Computed values

PBEsol on HSE06 geometries gives N on O's site next to Na on Zn's site in wurtzite ZnO (P63mc) (charge -1, spin 1/2, about C3v symmetry, nucleus: Zn with 1 N at 1.93 Å and 3 O at 1.98 to 2.01 Å, 1.93 Å from the atom with the most spin, mean of 3 alike) (remark: the isotropic part lacks core polarization) a ⁶⁷Zn isotropic hyperfine interaction A_iso of -25.6 MHz and a ⁶⁷Zn anisotropic hyperfine constant b (A∥ = a + 2b) of -3.10 MHz.